Calculated properties

- monolayer GeS in the SnS structure, at +1% biaxial strain, uniform polarization reversal at fixed lattice, at the transition state: r2SCAN+rVV10 (remark: not checked against measurements) shortest Ge-S distance (Ge with 5 neighbors) 2.32 Å, longest Ge-S distance (Ge with 5 neighbors) 3.43 Å